Simulation summary

Within RPBE on r2SCAN geometries, vacancy-mediated rhodium diffusion in MoC (space group P6̄m2) (on Mo's site, paired with a vacancy of Mo) (remark: not checked against measurements) is found to have an impurity–vacancy binding energy (positive if attractive) of 0.50 eV.
Within HSE06, a Si dangling bond (backed by three N) with added H near the interface of Si3N4 on GaN(1-100) (5.0 Å into the amorphous Si3N4 from interface 2) (remark: one site in one model; shallow levels aren't counted; a lower structure may be missing; a form with H as a separate proton is probably lower) is found to have a stable charge state across the GaN band gap of 0.00 e.
An O atom (bonded to 4 Zn; 2.89 Å from the defect) at an O vacancy holding two H (charge +2; as one H on metal and a hydroxyl; the missing O was bonded to 1 Ga and 3 Zn; nearest metals Zn at 1.7 Å, Zn at 2.0 Å, Zn at 2.9 Å, Ga at 3.0 Å and Zn at 3.1 Å) in amorphous GaZnO_x (Ga/Zn = 1/2) was studied in HSE06 on r2SCAN geometries (remark: such values missed their lab check; a learned potential made the glass; includes a lasting rearrangement of the glass), where its NQCC C_Q for ¹⁷O equals 2.18 MHz.
Nickel replacing germanium in rutile GeO₂ (space group P4₂/mnm) (charge -1, spin 1/2, about D2h symmetry, nucleus: Ge with 6 O at 1.85 to 1.92 Å, 2.84 Å from the atom with the most spin, mean of 2 alike) was studied in HSE06 (remark: the isotropic part lacks core polarization), where its ⁷³Ge Fermi contact hyperfine interaction equals -0.46 MHz and its ⁷³Ge axial hyperfine parameter b (defined by A∥ = a + 2b) equals -0.13 MHz.
Within rev-vdW-DF2, the reaction SiH₂I₂* → SiHI₂* + H* on Si-terminated PtSi(011) (axes b < a < c) precovered with 6.3 I per nm² (1.58 nm² cell) (remark: this method missed its lab check on clean surfaces' barriers; it binds differently on the clean surface) is found to have a coverage-induced shift of the transition-state energy from its clean-surface value, both relative to the gas phase of 1.67 eV.
Within r2SCAN+rVV10, the reaction Si2Cl6(g) → Si2Cl5* + Cl* (dissociative adsorption) at the two atoms of one dimer (bare Si and bare Si) on silicon (001)-2x1 passivated with chlorine except at the sites involved (2.36 nm² cell) (remark: so low a frequency is only rough) is found to have a lower bound on the imaginary frequency of the transition state of 109 cm-1.
Within HSE06+D3(BJ), an O dangling bond (backed by two Hf) with Cl in place of the O near the interface of amorphous HfO2 on monolayer MoS2 (1.4 Å into the amorphous HfO2 from interface 2) (remark: one site in one model; not checked against measurements) is found to have a passivation reaction energy (negative if exothermic) exchanging atoms with Cl2 molecules and O2 molecules (Fermi level at mid-gap of monolayer MoS2) of -0.73 eV.
An ordered monolayer of the alcohol C4H10O (R-OH → RO* + H*, R = butyl, H* on a surface anion) on uncoated rutile-phase SnO₂(110) (2.33 molecules per nm², 1 per cell) was studied in rev-vdW-DF2 (remark: not checked against measurements; sensitive to the slab's thickness), where its energy of reaction per attached molecule starting from the unfunctionalised substrate and the gas (negative if downhill) equals -2.10 eV and its monolayer formation energy per unit area from the uncoated surface and the gas (negative if favourable) equals -4.9 eV/nm².
a shorted capacitor of polar (Pca21) Hf0.5Zr0.5O2 (111) between Pt(111) electrodes (6 cation planes thick, ordered alloy, fcc Pt strained to fit the film, abrupt single-domain model, polarization counted from cubic fluorite, with 1/2 O added and 1/2 H added for each outermost cation at its top interface, polarized away from the top interface) was studied in PBEsol with a finer k-mesh on r2SCAN+rVV10 geometries (remark: not checked against measurements; an electrode reconstructed; an electrode reconstructed in the reference capacitor; includes any change in the interface's reconstruction), where its ΔE (stoichiometric to hydroxylated interface, O₂ and H₂ references, 0 K, uncorrected) equals -2.07 eV per OH added.
polar orthorhombic HfO₂ (space group 29) with cation-site Sc at 6.25% and compensating O vacancies on 1.56% of the O sublattice (clamped to the polar phase's (111) plane at -1% biaxial strain, in its own lowest orientation, one quasi-random Hf30Sc2O63 cell) was studied in HSE06 on r2SCAN+rVV10 geometries (remark: not checked against measurements), where its computed energy gap (counting any defect levels) equals 5.05 eV.
Within HISS, magnesium replacing hafnium in polar orthorhombic HfO₂ (space group Pca2₁) (net spin 1 μB at charge -1 and 0 μB at charge -2) (remark: one charge is never the lowest (negative U); such values missed their lab check) is found to have a classical (Franck-Condon) emission energy for radiative electron capture at charge -1 of 3.70 eV, a vertical defect-to-conduction-band transition energy, initial charge -2 of 6.75 eV, a vertical emission energy for radiative hole capture at charge state -2 of 0.22 eV and an E_opt (vertical), hole photoionization to the valence band from charge -1 of 3.27 eV.
Within HSE06 on r2SCAN geometries, a vacancy on the Ga sublattice at the As core of the Lomer edge dislocation in GaAs (space group F4̄3m) (Burgers vector 1/2⟨110⟩, line along ⟨110⟩, glide plane (001), core structure: 5/7 ring, one defect per 16.0 Å of line) (remark: the same calculation in r2SCAN missed its lab check in Si; includes the potential of a charged line, which depends on the cell; the crystal between the cell's cores is strongly sheared) is found to have an E_bind to the dislocation, positive when bound, E_F at 47% of E_g from the valence band maximum, q_core = -1 and q_bulk = -2 of 2.00 eV, a defect–dislocation binding energy for q = -1, positive for attraction of 2.24 eV and a defect–dislocation binding energy for q = -3, positive for attraction of 2.03 eV.